Calculated properties

According to GGA-PBE, SbAsTa₂O₈ in Pnn2, No. 34 (remark: doubtful: the cell and its end members may not have kept one structure) has an energy of mixing from AsTaO4 and SbTaO4 in the Pnna structure of -4.107 meV/atom.